Calculated properties

SnGe5Se3TeS2 [Cm] by DFT (r2SCAN) (remark: doubtful: it includes the strain energy of another functional's geometry) -> formation energy -0.15 eV/atom
Mg3Y2Co2 [C2/m, monoclinic] by DFT-PBEsol -> formation energy -0.11 eV/atom
Na2LaSbTe3S [Pm, monoclinic] by rVV10 -> formation energy -1.04 eV/atom
CoTiCl6 [R-3, rhombohedral] by DFT (LDA) (remark: doubtful: it includes the strain energy of another functional's geometry) -> formation energy -1.26 eV/atom
Ba6Ni5O15 [R32] by DFT (r2SCAN) -> formation energy -2.05 eV/atom
CsIF2 [R-3m, rhombohedral] by hybrid DFT (HSE06) -> formation energy -1.98 eV/atom
Co2InAg3Al4 [Amm2] by DFT (r2SCAN) -> formation energy -0.21 eV/atom
AgCu2PSe4 [I-42m, tetragonal] by MS2 (remark: doubtful: it includes the strain energy of another functional's geometry) -> formation energy -0.06 eV/atom
Ag3InSn3Bi [Pmm2, orthorhombic] by DFT-PBEsol -> formation energy 0.07 eV/atom
LiBSe2 [I-42d, tetragonal] by RPA@r2SCAN -> formation energy -0.71 eV/atom
PtCu5 [P2/m, monoclinic] by MACE-MPA-0 (machine-learned potential) -> formation energy -0.07 eV/atom
CoGa2 [P4/mmm, tetragonal] by SCAN (remark: doubtful: it includes the strain energy of another functional's geometry) -> formation energy -0.27 eV/atom
AlGeSb [P-3m1] by DFT (r2SCAN) -> formation energy -0.02 eV/atom
CaRh3Ga2 [P6/mmm, hexagonal] by MS1 -> formation energy -0.68 eV/atom
Pb2ZrO6 [P-3m1, trigonal] by DFT-PBEsol -> formation energy -1.72 eV/atom
Sr2NF [Fd-3m] by DFT-PBEsol -> formation energy -1.94 eV/atom